the reaction IrCl(CO)3* → IrCl(CO)2* + CO* on Si-terminated IrSi(011) (axes b < a < c) by r²SCAN+rVV10//rev-vdW-DF2 (remark: this method puts whole depositions too far uphill) → ΔrE for separately adsorbed species -0.60 eV
the reaction SiH2OC(CH3)(CHC(CH3)(O))* → SiHOC(CH3)(CHC(CH3)(O))* + H* on Si-terminated MnP-type RhSi(011) (axes b < a < c) by optB88-vdW//rev-vdW-DF2 (remark: not checked against measurements) → ΔrE for separately adsorbed species -0.20 eV
CH₂C(O)CHC(C)O(ads) → CH₂C(CH)O(ads) + CCO(ads) on Ru(101̄1) by rev-vdW-DF2 (remark: not checked against measurements) → ΔrE for separately adsorbed species 0.07 eV
surface reaction H₂_ads + Cl_ads → HCl_ads + H_ads on Ir(111) by rev-vdW-DF2 (remark: not checked against measurements) → ΔrE for separately adsorbed species 0.22 eV
loss of one O atom from adsorbed HCO to the Al/Co-terminated CoAl(110) surface, leaving CH* and O* by r²SCAN+rVV10//rev-vdW-DF2 (remark: not checked against measurements; the slab's lower magnetic state isn't used) → ΔrE for separately adsorbed species -0.81 eV
the reaction SiF2CH3* → SiFCH3* + F* on W(110) by optB88-vdW//rev-vdW-DF2 (remark: not checked against measurements) → ΔrE for separately adsorbed species 0.21 eV
surface reaction CH₃CH₂CH₃(ads) → CH₃CH₂CH₂(ads) + H(ads) on C49-TiSi₂(021) with Si termination (lattice parameters a < c < b) by optB88-vdW//rev-vdW-DF2 (remark: not checked against measurements) → ΔrE for separately adsorbed species -0.44 eV
amorphous SiO₂ with 4.1×10¹⁴ OH/cm², reaction O-H* + Ru(PhEt)(Et-chd) → O-Ru(PhEt)(Et-chd·H)* (Ru(PhEt)(Et-chd) = (1-ethyl-1,4-cyclohexadiene)(ethylbenzene)ruthenium) at a full inhibitor layer of acetic acid (bound by AcOH + OH* → C2H3O2* + H2O; 3.4 per nm²), 1.45 nm² cell by rev-vdW-DF2//r²SCAN+rVV10 (remark: not checked against measurements; a spectator ligand has slipped on or left its metal; one patch of a glass that a learned potential made; the slab has a lower form) → energy of the adsorbed products relative to the separated reactants 1.37 eV
elementary step CH₂OH* → CH₂* + OH* on TiN(100) with mixed N/Ti termination by rev-vdW-DF2 (remark: not checked against measurements) → ΔrE for separately adsorbed species -0.23 eV
amorphous Al₂O₃ with 7.2×10¹⁴ OH/cm², reaction Mo(CO)6 → Mo(CO)5* + CO at a full inhibitor layer of acetic acid (bound by AcOH + OH* → C2H3O2* + H2O; 5.4 per nm²), 1.11 nm² cell by r²SCAN+rVV10 (remark: not checked against measurements; a surface atom is drawn up, over an unknown barrier; one patch of a glass that a learned potential made; the reference layer relaxed to a lower form; the slab has a lower form) → energy of the adsorbed products relative to the separated reactants 1.15 eV, reaction energy including product desorption, relative to the separated reactants 1.33 eV
otherwise clean Si(001)-2×1 under −1.5% in-plane strain, reaction GeH3* → GeH2* + H* (decomposition of an adsorbed fragment; the group's H moves to a surface Si atom that is three or more bonds from its site, and its Ge atom bonds to a surface Si atom that is bonded to its site) at the two atoms of one dimer (Si-GeH3 and Si-H), 2.29 nm² cell by r²SCAN+rVV10 (remark: not checked against measurements; a bare dimer is flat rather than buckled in some state) → energy of reaction to the product, lowest-energy site found -0.87 eV
elementary step Co(CH₂CHCH₂)(CO)₃(ads) + H(ads) → Co(CO)₃(ads) + CH₃CHCH₂(ads) on the Si-terminated (111) surface of CoSi₂ by RPBE//rev-vdW-DF2 (remark: this method puts whole depositions too far uphill; an adsorbed state has a lower form, perhaps behind a barrier) → ΔrE for separately adsorbed species -1.09 eV
COOH* → CO* + OH* on the Ni/Si-terminated NiSi(010) surface (b < a < c) by rev-vdW-DF2 (remark: not checked against measurements) → ΔrE for separately adsorbed species -0.65 eV
SiI₃* → SiI₂* + I* on the Si-terminated tetragonal WSi₂(112) surface by RPBE//rev-vdW-DF2 (remark: not checked against measurements; a pose with a barely broken bond is lower) → ΔrE for separately adsorbed species -0.44 eV
Al₃O₃N in the amorphous state, reaction Al-O + H2O → Al-OH + H-O of one molecule with one Al-O bond, at one 1.79 Å bond picked as typical, with the attacked Al bonded to 2 O and 2 N, and the leaving O to 3 Al at angles of 89° and 131° to the bond by PBE0-D3(BJ) on r²SCAN+rVV10 geometries (remark: the same calculation in r2SCAN+rVV10 missed its lab check on reaction energies; a learned potential made the glass; other bonds change too; the search is unsure in glasses with a metal; the attacked bond doesn't fully break) → overall reaction energy from the free gas molecule and guest-free glass to the product (negative if downhill) 0.82 eV
reaction Al(iPr-amd)(C2H5)2* → Al(iPr-amd)(C2H5)* + C2H5* on Al/Ni-terminated NiAl(110), iPr-amd: N,N'-diisopropylacetamidinate by RPBE//rev-vdW-DF2 (remark: this method puts whole depositions too far uphill) → ΔrE for separately adsorbed species 0.29 eV
Si(001)-(2×1) with no spectator adsorbates around the reaction site, reaction SiH2Cl* → SiH2* + Cl* (decomposition of an adsorbed fragment; the group's Cl moves to a surface Si atom that is three or more bonds from its site, and its Si atom bonds to a surface Si atom that is two bonds from its site) at the two atoms of one dimer (Si-SiH2Cl and Ge-Cl), 2.36 nm² cell by r²SCAN+rVV10 (remark: not checked against measurements; a state with two lone dangling bonds may have a lower, spin-polarized form) → energy change of the reaction -0.67 eV
cleavage of cyclo[C(CH₂CH₃)(SiCl)CHCHCHCH]* into (EtCp)* and SiCl* on the Ru/Si-terminated (110) facet of RuSi (structure type CsCl) by RPBE//rev-vdW-DF2 (remark: not checked against measurements) → ΔrE for separately adsorbed species 0.13 eV
splitting of surface-bound OH into hydrogen and oxygen adatoms on the (111) face of rhodium already carrying 6.0 CH₃C per square nanometer, 1.01 nm² cell by rev-vdW-DF2 (remark: not checked against measurements) → ΔrE for separately adsorbed species -0.20 eV
otherwise H-terminated 4H-SiC(0001), reaction SiHCl(g) → SiHCl* (addition to dangling bonds; one Si atom bonds to the bare site) at a bare Si atom, a neighbouring Si bears H, 0.98 nm² cell by HSE06-D3(BJ)//r²SCAN+rVV10 (remark: not checked against measurements) → reaction energy relative to the separated reactants -2.52 eV
a-Si₃N₄ with 4.3 NH₂/nm² and 4.3 NH/nm², reaction [CHO2]* + Ru(EtCp)2 → EtCp* + [CHO2]Ru(EtCp) (Ru(EtCp)2 = bis(ethylcyclopentadienyl)ruthenium) at a full inhibitor layer of HCOOH (bound by HCOOH + NH2* → CHO2* + NH3; 4.3 per nm²), 1.16 nm² cell by HSE06-D3(BJ)//r²SCAN+rVV10 (remark: not checked against measurements; its edge-sharing tetrahedra may be unusually reactive; one patch of a glass that a learned potential made; the slab has a lower form) → energy of the adsorbed products relative to the separated reactants 2.33 eV, reaction energy including product desorption, relative to the separated reactants 3.16 eV
reaction acac* → CH₃CCHC(CH₃)O* + O* on Al/Sc-terminated Al₃Sc(111), acac: acetylacetonate by r²SCAN+rVV10//rev-vdW-DF2 (remark: not checked against measurements) → ΔrE for separately adsorbed species -1.82 eV
PtF₆(ad) + SiI₃(ad) → PtF₅(ad) + SiFI₃(ad) on PtSi(011) (Si termination, b < a < c) by optB88-vdW//rev-vdW-DF2 (remark: this method puts whole depositions too far uphill; a pose with a barely broken bond is lower) → ΔrE for separately adsorbed species -1.03 eV
elementary step RuH(PF₃)₄* + * → Ru(PF₃)₄* + H* on RuAl(100) with Al termination by RPBE//rev-vdW-DF2 (remark: this method puts whole depositions too far uphill) → ΔrE for separately adsorbed species -0.29 eV